Calculated properties

Calculations on orthorhombic PrNiSi2 in Cmcm, No. 63 with r²SCAN yield an avg. Bader charge (Pr) of 1.50 e, an avg. Bader charge (Ni) of -0.80 e and an avg. Bader charge (Si) of -0.35 e.

With r²SCAN, we obtain for orthorhombic SrAu10Ge2 in Fmmm, No. 69 an avg. Bader charge (Sr) of 1.50 e, an avg. Bader charge (Au) of -0.23 e and an avg. Bader charge (Ge) of 0.40 e.

With r²SCAN, we obtain for orthorhombic Y3RuSi2 in Pnma, No. 62 an avg. Bader charge (Y) of 1.57 e, an avg. Bader charge (Ru) of -1.60 e and an avg. Bader charge (Si) of -1.56 e.

With r²SCAN, we obtain for orthorhombic Y4AsSe3 in Cmmm, No. 65 an avg. Bader charge (Y) of 1.73 e, an avg. Bader charge (As) of -2.08 e and an avg. Bader charge (Se) of -1.61 e.